TiN (100), bare, reaction SiH3(NSi2H6) → SiH2(NSi2H6)* + H* at a full inhibitor layer of butanethiol (bound by BuSH → C4H9S* + ½ H2; 5.6 per nm²), less one molecule per cell,, 1.78 nm² supercell by r2SCAN+rVV10 (remark: the reference layer relaxed to a lower form) → transition-state Si–H distance (reacting atoms) 2.39 Å, transition-state Si–N distance (reacting atoms) 2.83 Å, transition-state H–Ti distance (reacting atoms) 1.91 Å